β-Ga2O3 in C2/m, interstitial Al, charge +3; HSE06 hybrid DFT; distance from Al to O (the 5th to 6th nearest O) 2.17 Å; stretching force constant between Al and O (the 5th to 6th nearest O) -2.4 eV/Å²; distance from Al to Ga (the nearest Ga) 2.50 Å; stretching force constant between Al and Ga (the nearest Ga) 8.1 eV/Å²